First-principles data

Q: What does DD-RSH-CAM give for an interstitial copper atom in rhombohedral moly disulfide (remark: a lower state may be missing; a less sure level; may be too deep; less sure for a partly filled d or f shell; this method missed its lab check)?
A: The ε(+1/0) − E_v is 1.25 eV and the E_c − ε(+1/0) is 0.14 eV.

Q: What does HSE06 hybrid DFT give for an interstitial zinc atom in ferroelectric orthorhombic zirconium(IV) oxide (remark: a lower state may be missing; the host's gap may be too narrow; this method missed its lab check)?
A: The ε(+2/0) − E_v is 4.30 eV and the E_c − ε(+2/0) is 1.23 eV.